Simulation summary

CaMgZnSi2 (space group I-4m2) was studied in MACE-MPA-0 (machine-learned potential), where its elastic stiffness coefficient c44 equals 26.94 GPa, its ν_VRH equals 0.264, its longitudinal wave velocity of the polycrystalline aggregate equals 5.603 km/s, its vt (polycrystal) equals 3.172 km/s and its elastic Debye temperature θD equals 389.1 K.